At the r²SCAN level, Cs2SrF4 (No. 139) ((001)-plane biaxial strain: -0.5%) shows an energy relative to the unstrained cell of 0.282 meV/atom and a mean in-plane stress, positive in tension of -0.382 GPa.

According to DD-PBE0, BSF (No. 156) has a calculated smallest direct gap of 6.688 eV.

According to HSE06, RbCrSe2 (No. 119) (remark: without LO-TO splitting) has a highest zone-center phonon frequency of 250 cm-1.

According to PET-OMat-S (machine-learned potential), Ti4GaSiN2 (No. 187) (remark: without LO-TO splitting) has a highest zone-center phonon frequency of 585 cm-1.